Nb$_2$MoC (Cmcm), same cell size and shape as MoCr$_2$C | r2SCAN | density of states within about 0.2 eV of the Fermi level: 0.421 states/eV per atom
LaYSbBi (R3m), uniaxial [11$\bar{2}$0] strain of +1% | HSE06 | density of states within about 0.2 eV of the Fermi level: 0.095 states/eV per atom | energy relative to the unstrained cell: 0.735 meV/atom | uniaxial stress, positive in tension: 0.712 GPa